First-principles data

At the ωB97M-V/SMD//B3LYP-D4 level, the aqueous cleavage of the Si-H bond of SiH(SiH3)2-H (a cluster model of silicon) by HF2⁻ with NH4⁺ (3 further explicit waters, etchant at 1 mol/L, its parts already together, associative path) (remark: this method missed its lab check) shows a Gibbs energy barrier at 25 °C (largest rise from the reactants or any minimum reached first) of 83.3 kJ/mol and a log10 of the Eyring rate per bond in s⁻¹ (25 °C, 1 mol/L of preassociated etchant) of -1.8.